First-principles data

alpha-Ti, [11̄00] axis strained uniaxially by -0.8%
functional: r2SCAN
total EPC strength λ: 0.602
electronic MFP λ_e (T = 300 K): 2.812 nm
experiment: unstrained Ti (P63/mmc): electron–phonon coupling constant 0.38 (by McMillan's formula, from Tc and Debye temperature, mu* = 0.13)

orthorhombic Pd₃Au (space group Cmmm)
functional: PBEsol
total EPC strength λ: 0.253
electronic MFP λ_e (T = 300 K): 10.15 nm

orthorhombic TaZrMo₂P₄ (space group Amm2)
functional: r2SCAN
total EPC strength λ: 0.189
electronic MFP λ_e (T = 300 K): 9.825 nm

pyrite-type RuO₂
functional: r2SCAN
total EPC strength λ: 0.273
electronic MFP λ_e (T = 300 K): 7.894 nm

cubic V₃Co (space group Pm3̄n)
functional: r2SCAN
total EPC strength λ: 0.258
electronic MFP λ_e (T = 300 K): 6.570 nm

cubic Mg₂Ag₆B (space group Fm3̄m), cell parameters taken from Mg₂Pt₆B
functional: r2SCAN
total EPC strength λ: 0.424
electronic MFP λ_e (T = 300 K): 10.28 nm

cubic YAuAgIn (space group F4̄3m)
functional: r2SCAN
total EPC strength λ: 0.517
electronic MFP λ_e (T = 300 K): 6.857 nm

cubic VSi (space group P2₁3), cell parameters taken from WSi
functional: PBEsol
total EPC strength λ: 0.347
electronic MFP λ_e (T = 300 K): 4.647 nm

NbW (space group Cmmm)
functional: r2SCAN
total EPC strength λ: 0.299
electronic MFP λ_e (T = 300 K): 14.09 nm

orthorhombic TaMoB₂ (space group Amm2)
functional: r2SCAN
total EPC strength λ: 0.551
electronic MFP λ_e (T = 300 K): 6.951 nm

Nb3Rh (space group Pm-3n)
functional: r2SCAN
total EPC strength λ: 0.399
electronic MFP λ_e (T = 300 K): 5.231 nm

orthorhombic MoIr (space group Amm2)
functional: PBEsol
total EPC strength λ: 0.628
electronic MFP λ_e (T = 300 K): 4.452 nm